Calculated properties

gas-phase reaction InMe2(SiH3) → InMe2 + SiH3 | a collision-limit estimate on PBE0-D3(BJ) (remark: not checked against measurements) | common logarithm of an upper bound on the high-pressure-limit rate constant in s⁻¹ at 200 °C: -10.1 | common logarithm of an upper bound on the high-pressure-limit rate constant in s⁻¹ at 300 °C: -5.2 | common logarithm of an upper bound on the high-pressure-limit rate constant in s⁻¹ at 400 °C: -1.8
the gas-phase reaction Re(CO)5 → Re(CO)4 + CO | a collision-limit estimate on CCSD(T)//PBE0-D3(BJ) (remark: not checked against measurements; the program warned about an electronic state) | common logarithm of an upper bound on the high-pressure-limit rate constant in s⁻¹ at 200 °C: -3.6 | common logarithm of an upper bound on the high-pressure-limit rate constant in s⁻¹ at 300 °C: 0.2 | common logarithm of an upper bound on the high-pressure-limit rate constant in s⁻¹ at 400 °C: 2.9
gas-phase reaction In(OAc) → In + OAc | a collision-limit estimate on CCSD(T)//PBE0-D3(BJ) (remark: not checked against measurements; spin-orbit coupling is treated only roughly; the program warned about an electronic state) | common logarithm of an upper bound on the high-pressure-limit rate constant in s⁻¹ at 200 °C: -31.0 | common logarithm of an upper bound on the high-pressure-limit rate constant in s⁻¹ at 300 °C: -22.8 | common logarithm of an upper bound on the high-pressure-limit rate constant in s⁻¹ at 400 °C: -17.0
gas-phase reaction Os(PF3)5 → Os(PF3)4 + PF3 | a collision-limit estimate on PBE0-D3(BJ) (remark: not checked against measurements) | common logarithm of an upper bound on the high-pressure-limit rate constant in s⁻¹ at 200 °C: -4.6 | common logarithm of an upper bound on the high-pressure-limit rate constant in s⁻¹ at 300 °C: -0.4 | common logarithm of an upper bound on the high-pressure-limit rate constant in s⁻¹ at 400 °C: 2.6
gas-phase reaction Al(GeH3)Cl2 → AlCl2 + GeH3 | a collision-limit estimate on ωB97M-V//PBE0-D3(BJ) (remark: not checked against measurements) | common logarithm of an upper bound on the high-pressure-limit rate constant in s⁻¹ at 200 °C: -14.1 | common logarithm of an upper bound on the high-pressure-limit rate constant in s⁻¹ at 300 °C: -8.5 | common logarithm of an upper bound on the high-pressure-limit rate constant in s⁻¹ at 400 °C: -4.7
gas-phase reaction Hf(OH)(OMe)3 → Hf(OMe)3 + OH | a collision-limit estimate on r²SCAN-D4//PBE0-D3(BJ) (remark: not checked against measurements) | common logarithm of an upper bound on the high-pressure-limit rate constant in s⁻¹ at 200 °C: -39.8 | common logarithm of an upper bound on the high-pressure-limit rate constant in s⁻¹ at 300 °C: -29.8 | common logarithm of an upper bound on the high-pressure-limit rate constant in s⁻¹ at 400 °C: -22.7
gas-phase reaction TiCl3(OMe) → TiCl2(OMe) + Cl | a collision-limit estimate on CCSD(T)//PBE0-D3(BJ) (remark: not checked against measurements) | common logarithm of an upper bound on the high-pressure-limit rate constant in s⁻¹ at 200 °C: -25.3 | common logarithm of an upper bound on the high-pressure-limit rate constant in s⁻¹ at 300 °C: -17.8 | common logarithm of an upper bound on the high-pressure-limit rate constant in s⁻¹ at 400 °C: -12.6
gas-phase reaction NbCl5(AsH3) → NbCl5 + AsH3 | a collision-limit estimate on ωB97M-V//PBE0-D3(BJ) (remark: not checked against measurements; at the collision or kT/h limit) | common logarithm of an upper bound on the high-pressure-limit rate constant in s⁻¹ at 300 °C: 13.1